DFT results

Within ωB97X-D3(BJ), gaseous MgCl(SMe)⁺ (doublet, cation of: chloro(methanethiolato)magnesium) is found to have a Hirshfeld charge of the magnesium atom of 0.82 e, a Hirshfeld charge of the chlorine atom of -0.28 e, a Hirshfeld charge on the methanethiolato ligand of 0.45 e, a Hirshfeld atomic spin population of magnesium of 0.03, a Hirshfeld atomic spin population of chlorine of 0.00 and a Hirshfeld spin population on the methanethiolato ligand of 0.97. gaseous MgI2⁻ (doublet, anion of: magnesium diiodide) was studied in ωB97X-D3(BJ), where its Hirshfeld charge of the magnesium atom equals 0.01 e, its Hirshfeld (stockholder) charge of each I atom equals -0.51 e, its Hirshfeld atomic spin population of magnesium equals 0.82 and its Hirshfeld atomic spin population of each I equals 0.09. Within ωB97X-D3(BJ), gaseous Mg(CF3)2⁻ (doublet, anion of: bis(trifluoromethyl)magnesium) is found to have a Hirshfeld charge of the magnesium atom of 0.12 e, a Hirshfeld charge on each trifluoromethyl ligand of -0.56 e, a Hirshfeld atomic spin population of magnesium of 0.85 and a Hirshfeld spin population on each trifluoromethyl ligand of 0.08. Within ωB97X-D3(BJ), gaseous MgH⁻ (singlet, anion of: magnesium monohydride) is found to have a Hirshfeld charge of the magnesium atom of -0.62 e and a Hirshfeld charge of the hydrogen atom of -0.38 e. gaseous Mg(OMe)2⁻ (doublet, anion of: dimethoxomagnesium) was studied in ωB97X-D3(BJ), where its Hirshfeld charge of the magnesium atom equals 0.11 e, its least positive Hirshfeld partial charge on a methoxide ligand equals -0.56 e, its most positive Hirshfeld fragment charge of a methoxo (OCH₃) ligand equals -0.54 e, its Hirshfeld atomic spin population of magnesium equals 0.88, its lowest single-ligand methoxide spin population (Hirshfeld analysis) equals 0.04 and its highest Hirshfeld spin population on any one OMe ligand equals 0.08. gaseous MgH (name: magnesium monohydride) was studied in ωB97X-D3(BJ), where its Hirshfeld charge of the magnesium atom equals 0.25 e, its Hirshfeld charge of the hydrogen atom equals -0.25 e, its Hirshfeld atomic spin population of magnesium equals 0.86 and its Hirshfeld atomic spin population of hydrogen equals 0.14. gaseous MgH(OiPr)⁻ (doublet, anion of: hydrido(isopropoxo)magnesium) was studied in ωB97X-D3(BJ), where its Hirshfeld charge of the magnesium atom equals -0.09 e, its Hirshfeld (stockholder) charge of the terminal H directly attached to the central Mg equals -0.32 e, its OiPr Hirshfeld charge equals -0.59 e, its Hirshfeld atomic spin population of magnesium equals 0.83, its Hirshfeld spin density on the terminal H of the central Mg atom equals 0.07 and its Hirshfeld spin on the isopropoxo ligand equals 0.10. Within ωB97X-D3(BJ), gaseous MgMe (name: methylmagnesium) is found to have a Hirshfeld charge of the magnesium atom of 0.32 e, a Hirshfeld charge of the methyl ligand of -0.32 e, a Hirshfeld atomic spin population of magnesium of 0.83 and a sum of Hirshfeld atomic spin populations over the methyl ligand of 0.16. Within ωB97X-D3(BJ), gaseous MgO (name: magnesium monoxide) is found to have a Hirshfeld charge of the magnesium atom of 0.43 e and a Hirshfeld charge of the oxygen atom of -0.43 e.